harmonic transition-state theory on rev-vdW-DF2 predicts that the reaction Ru(EtCp)* + H* → Ru* + EtCpH* on Al/Ru-terminated RuAl(110) (EtCpH: 1-ethylcyclopentadiene) (remark: this method missed its lab check on barriers; DFT didn't follow the whole path) has a common logarithm of the rate constant of the forward reaction in s⁻¹ per site, at 200 °C and unit coverages of -9.9, a common logarithm of the rate constant of the forward reaction in s⁻¹ per site, at 300 °C and unit coverages of -6.1, a common logarithm of the rate constant of the forward reaction in s⁻¹ per site, at 400 °C and unit coverages of -3.4 and a log10 kb (s⁻¹ per site, unit coverages) at 300 °C of 7.0. r2SCAN meta-GGA gives the Mn-F pair (Mn on Cu's site and F on Cu's site) in Cu (Fm-3m) (108-site supercell, 4.59 Å apart, on lattice sites 4.37 Å apart, sharing no host neighbours) (remark: this method missed its lab check on indium's pairs in Cu and Ag) a binding energy of the complex (positive if association is favoured) of 0.015 eV. DFT (PBEsol) gives the band of the N-C stretch of CH3 bonded to N (one mode per cell) at the reacting site after the step O-HfCl3* + MeNH2 → O-HfCl2(NHMe)* + HCl (earlier: HfCl4 binds at O-H and loses Cl as HCl) on Q³ α-cristobalite SiO₂(101) surface (4.9 SiOH nm⁻²) (1.6 nm² surface cell) (remark: not checked against measurements; another conformer than in r2SCAN+rVV10; the product may have lower forms) an IR intensity per cell with the field normal to the surface of 10 km/mol. ωB97M-V without VV10//ωB97X-D3(BJ) gives gaseous NbCl5(OMe2) (name: pentachloro(dimethyl ether)niobium) a total dipole moment of 4.28 D. HSE06 hybrid DFT gives the point defect Rh_Hf in monoclinic HfO₂ (No. 14) (charge +1, spin 1, about C1 symmetry, nucleus: O with 1 Rh at 1.90 Å and 2 Hf at 2.09 to 2.17 Å, 1.9 Å from the atom with the most spin) a principal component of A(¹⁷O) with the smallest absolute value of 3.72 MHz, a ¹⁷O HFC principal value Aii (second largest in magnitude) of 5.85 MHz, a largest-magnitude principal value of the ¹⁷O hyperfine tensor of -29.8 MHz and a core spin-polarisation contribution to A_iso(¹⁷O) of 8.23 MHz. r2SCAN-D4/SMD//B3LYP-D4 gives the aqueous cleavage of the Si-O bond of Si(OH)3-OPO(OH)2 (a cluster model of phosphosilicate glass) by two HF (3 additional explicit water molecules, 1 M preassociated etchant, associative pathway) (remark: this method missed its lab check) a Δ‡G at 25 °C (greatest increase from the reactants or any preceding local minimum) of 28.4 kJ/mol and a log10 k (Eyring, per bond, k in s⁻¹, 25 °C, 1 M preassociated etchant) of 7.8. transition-state theory on HSE06//r2SCAN+rVV10 with r2SCAN+rVV10's prefactor gives an isolated Ir atom on a WS₂ monolayer under 3% in-plane biaxial tensile strain (remark: the same calculation in r2SCAN+rVV10 missed its lab check on barriers) a single-path hopping rate in the most favorable direction at 25 °C of 1.6e-05 s⁻¹, a single-path hopping rate in the most favorable direction at 100 °C of 0.060 s⁻¹, a single-path hopping rate in the most favorable direction at 250 °C of 700 s⁻¹ and a single-path hopping rate in the most favorable direction at 400 °C of 130000 s⁻¹. harmonic transition-state theory on rev-vdW-DF2 gives the surface reaction MoO₂I_ads → MoOI_ads + O_ads on single-crystal Mo(111) (remark: this method missed its lab check on barriers; a pose with a barely broken bond is lower) a log10(k1/s⁻¹), forward step, T = 200 °C of 6.2, a log10(k1/s⁻¹), forward step, T = 300 °C of 7.4 and a log10(k1/s⁻¹), forward step, T = 400 °C of 8.3.